Calculated properties

| Formula | System | Functional | Remark | Result |
|---|---|---|---|---|
| bare (0001)-oriented Ru | band of the symmetric N-C stretch of CH3 bonded to N (4 modes per cell) at the reacting site after the step Hf(NMe2)4 → Hf(NMe2)3* + NMe2*, 1.0 nm² cell | DFT (PBEsol) | the product may have lower forms | average bond length for the stretching mode 1.454 Å |
| α-cristobalite SiO2(101) with 4.9 single silanols per nm² | band of the O-H stretch of hydrogen-bonded OH bonded to Si (one mode per cell) at the reacting site after the step O-HfCl3* + H2O2 → O-HfCl2(OOH)* + HCl (earlier: HfCl4 binds at O-H and loses Cl as HCl), 1.6 nm² cell | r2SCAN+rVV10 | the product may have lower forms | average bond length for the stretching mode 0.974 Å; bond-parallel Cartesian force constant k∥ between the two bonded atoms 43.4 eV/Å²; H-bond contact distance between H and O 1.85 Å |
| 4H-SiC(0001), with one OH on each top Si atom | band of the O-H stretch of weakly hydrogen-bonded OH bonded to Mo and Si (2 modes per cell) at the reacting site after the step O-H* + MoO2Cl2 → O-MoO2Cl* + HCl, 1.0 nm² cell | r2SCAN+rVV10 | an idealized termination; the product may have lower forms | average bond length for the stretching mode 0.975 Å; bond-parallel Cartesian force constant k∥ between the two bonded atoms 43.7 eV/Å²; H-bond contact distance between H and O 2.27 Å |
| hydroxyl-terminated α-Al₂O₃(0001) (15.3 μ-OH/nm²) | band of the antisymmetric Al-C stretch of CH3 bonded to Al (mixed with the rock of CH3 bonded to Al; the higher in wavenumber of 2 such; 2 modes per cell) at the reacting site after the step O-SiMe3* + Al2Me6 → O-Al2Me5* + SiMe4 (earlier: SiMe3(NMe2) binds at O-H and loses NMe2 as HNMe2), 1.4 nm² cell | DFT (PBEsol) | the product may have lower forms | average bond length for the stretching mode 1.976 Å |
| amorphous InGaZnO4 with 6.9 OH per nm² | band of the Ga-O stretch of O bonded to Ga and Si (mixed with the Si-O stretch of O bonded to Ga and Si; one mode per cell) at the reacting site before the step O-SiH3* + H2O → O-SiH2(OH)* + H2 (earlier: SiH3(NiPr2) binds at O-H and loses NiPr2 as HNiPr2), 1.2 nm² cell | r2SCAN+rVV10 | one small patch, and a learned potential made the glass | average bond length for the stretching mode 1.794 Å; bond-parallel Cartesian force constant k∥ between the two bonded atoms 17.7 eV/Å²; portion of the band attributable to the stated motion 72 % |
| otherwise H-terminated Si(001)-2×1 | band of the Ge-N stretch of NH2 bonded to Ge (mixed with the wag of NH2 bonded to Ge; one mode per cell) at the reacting site after the step NH3(g) → NH2* + H* (at the two atoms of one dimer (bare Ge and bare Ge)), 2.4 nm² cell | DFT (PBEsol) | the product may have lower forms | average bond length for the stretching mode 1.859 Å |
| adsorbate-free β-Ga₂O₃(010) surface | band of the symmetric Mo-O stretch of O bonded to Ga and Mo (mixed with the Ga-O stretch of O bonded to Ga and Mo; one mode per cell) at the reacting site after the step MoO2Cl2 → MoO2Cl* + Cl*, 1.4 nm² cell | r2SCAN+rVV10 | other bonds also changed, which the equation doesn't show; the product may have lower forms | average bond length for the stretching mode 1.799 Å; bond-parallel Cartesian force constant k∥ between the two bonded atoms 28.7 eV/Å²; portion of the band attributable to the stated motion 77 % |
| hydroxylated monoclinic HfO2(-111), with 2.3 terminal OH and 2.3 bridging OH per nm² | band of the Hf-O stretch of OH bonded to Hf (mixed with the torsion of OH bonded to Hf; one mode per cell) at the reacting site before the step O-H* + AlEt3 → O-AlEt2* + C2H6, 1.3 nm² cell | rev-vdW-DF2 | - | average bond length for the stretching mode 2.050 Å |
| fully H-covered Ge(111) surface (one terminal H per first-layer Ge) | band of the Ge-H stretch of GeH bonded to three Ge (5 modes per cell) at the reacting site before the step Ge-H* + MoO2Cl2 → Ge-MoO2Cl* + HCl, 1.2 nm² cell | r2SCAN+rVV10 | - | average bond length for the stretching mode 1.545 Å; bond-parallel Cartesian force constant k∥ between the two bonded atoms 14.8 eV/Å² |
| β-Si₃N₄(0001) (NH₂: 6.0 nm⁻², NH: 6.0 nm⁻²) | band of the C-H stretch of CH3 bonded to N (one mode per cell) at the reacting site before the step N-Hf(NH2)(NEtMe)2* + NH3 → N-Hf(NH2)2(NEtMe)* + HNEtMe (earlier: Hf(NEtMe)4 binds at N-H and loses NEtMe as HNEtMe, then NH3 replaces the grafted group's NEtMe with NH2, releasing HNEtMe), 1.5 nm² cell | rev-vdW-DF2 | - | average bond length for the stretching mode 1.102 Å |
| bare (110)-oriented W | band of the C-O stretch of O bonded to C and W (mixed with the umbrella of CH3 bonded to C; the lower in wavenumber of 2 such; 2 modes per cell) at the reacting site after the step Ru(dmbd)(CO)3 → Ru(dmbd)(CO)2* + CO* (dmbd = 2,3-dimethylbutadiene), 1.1 nm² cell | rev-vdW-DF2 | the product may have lower forms | average bond length for the stretching mode 1.271 Å |
| bare (111)-oriented Ir | band of the symmetric Si-C stretch of CH3 bonded to Si (one mode per cell) at the reacting site before the step SiMe3* → SiMe2* + Me* (earlier: SiMe3(NMe2) dissociates at its bond to NMe2), 1.0 nm² cell | rev-vdW-DF2 | - | average bond length for the stretching mode 1.898 Å |
| hydroxylated hexagonal La2O3(0001), with 10.0 OH per nm² | band of the O-H stretch of weakly hydrogen-bonded OH bonded to three La (the higher in wavenumber of 2 such; 2 modes per cell) at the reacting site after the step O-H* + HfCl4 → O-HfCl3* + HCl, 1.2 nm² cell | r2SCAN+rVV10 | one of several forms of this termination; the product may have lower forms | average bond length for the stretching mode 0.963 Å; bond-parallel Cartesian force constant k∥ between the two bonded atoms 48.9 eV/Å²; H-bond contact distance between H and Cl 2.50 Å |
| AlN(101̄0) slab with a single H adsorbed on every top-layer N and a single NH₂ on every top-layer Al | band of the antisymmetric N-H stretch of weakly hydrogen-bonded NH2 bonded to Hf (one mode per cell) at the reacting site before the step N-H* + N-Hf(NH2)3* → (N)2Hf(NH2)2* + NH3 (earlier: HfCl4 binds at N-H and loses Cl as HCl, then NH3 replaces the grafted group's Cl with NH2, releasing HCl (three times)), 0.9 nm² cell | rev-vdW-DF2 | - | average bond length for the stretching mode 1.024 Å |
| Si₀.₅Ge₀.₅(100) dimer row with OH on Si and H on Ge in every dimer, alternating side to side | band of the O-H stretch of hydrogen-bonded OH bonded to Si (2 modes per cell) at the reacting site after the step O-H* + MoO2Cl2 → O-MoO2Cl* + HCl, 1.2 nm² cell | DFT (PBEsol) | one random arrangement of the alloy; the product may have lower forms | average bond length for the stretching mode 0.982 Å |
| bare (110)-oriented Mo | band of the C-C stretch of C bonded to two C and two Mo (mixed with the bend of CH bonded to two C and two Mo; C-C stretch of CH bonded to two C and Mo; one mode per cell) at the reacting site after the step C5H5* → C5H4* + H* (earlier: Cp is adsorbed alone), 1.1 nm² cell | rev-vdW-DF2 | the product may have lower forms | average bond length for the stretching mode 1.453 Å |